Calculated properties

Crystal & Symmetry & Case & measured & Theory & Remark & Result \\
\hline
V4Cu2CN & No. 164 & - & - & PET-OMAD-S (machine-learned potential) & - & lowest optical phonon at the zone centre (negative if imaginary) 73.68 cm⁻¹ \\
Ga3PAs2 & No. 119 & +1.2% biaxial strain in the (001) plane & - & r2SCAN meta-GGA & - & strain normal to the (001) plane -1.044 % \\
Zn3Sc2O6 (zinc scandium oxide) & No. 160 & - & - & DFT (PBEsol) & - & lowest optical phonon at the zone centre (negative if imaginary) 61.84 cm⁻¹; mean electronic relative permittivity 4.545; mean lattice thermal conductivity at 300 K 9.680 W/(m K); lattice thermal conductivity across the c axis at 300 K 11.59 W/(m K); mean lattice thermal conductivity at 300 K with a single isotope of each element 9.939 W/(m K); long-wavelength refractive index (mean over directions) 2.132 \\
TiFeCoSi (titanium iron cobalt silicide) & No. 216 & - & - & MACE-MPA-0 (machine-learned potential) & without LO-TO splitting & highest zone-center phonon 346 cm-1 \\
wurtzite MnTe & P63mc & - & MnTe (NiAs type, P63/mmc): ordered moment 5 μB (for Mn) & r2SCAN+SOC & not the ground state & largest spin moment on one atom 4.489 μB; largest orbital moment on one atom, in size 0.011 μB \\
MgHg3S2Se2 & No. 166 & on the lattice of MgPb3S2Se2 & - & HSE06 hybrid DFT & - & density of states within about 0.2 eV of the Fermi level 0.308 states/eV per atom \\
BeCd3S2Te2 & No. 8 & - & - & DFT (PBEsol) & - & volume 26 Å³/atom \\
fluorite-type BaF2 & - & -0.8% biaxial strain in the (110) plane & unstrained BaF2 (Fm-3m): thermal conductivity 11.3 W/(m K) (single crystal, 303 K) & r2SCAN meta-GGA & - & lowest optical phonon at the zone centre (negative if imaginary) 188.1 cm⁻¹; mean lattice thermal conductivity at 300 K 8.882 W/(m K); mean lattice thermal conductivity at 300 K with a single isotope of each element 8.911 W/(m K) \\
RbTlS2 (rubidium thallium sulfide) & No. 187 & - & - & DFT (PBEsol) & - & volume 31 Å³/atom \\
tetragonal BaWO4 & - & - & formation enthalpy -1634 kJ/mol (tetragonal) & DFT-LDA & - & formation energy -3.0 eV/atom \\
YZn2Ga2 intermetallic & No. 139 & at 4.5 GPa & - & DFT-LDA & without LO-TO splitting & highest zone-center phonon 311 cm-1 \\
Hf2ZnN & R-3m & -2.4% biaxial strain in the (0001) plane & - & r2SCAN+D3(BJ)-ATM & - & volume 15 Å³/atom \\